## 4H-silicon carbide (P63mc, #186), B-B pair (B_Si–B_C), 4H polytype, charge -1, spin 1/2, on the hexagonal site of Si and the quasi-cubic site of C, about Cs symmetry, nucleus: C with 4 Si at 1.88 to 1.91 Å, 3.14 Å from the atom with the most spin, mean of 2 alike
DD-PBE0 on HSE06 geometries results
isotropic ¹³C hyperfine coupling a: 8.88 MHz
axial ¹³C hyperfine coupling b (A∥ = a + 2b): 3.80 MHz
net spin on the atom (in its Voronoi cell): 0.034 electrons

## C (carbon) (Fd-3m, #227), native C interstitial, charge +1, spin 1/2, about D2 symmetry, nucleus: C with 4 C at 1.55 to 1.58 Å, 2.57 Å from the atom with the most spin, mean of 4 alike
HSE06 hybrid DFT results
isotropic ¹³C hyperfine coupling a: 4.33 MHz
axial ¹³C hyperfine coupling b (A∥ = a + 2b): 0.91 MHz
net spin on the atom (in its Voronoi cell): 0.005 electrons
net s spin on the atom (in its PAW sphere): 0.001 electrons
net p spin on the atom (in its PAW sphere): 0.001 electrons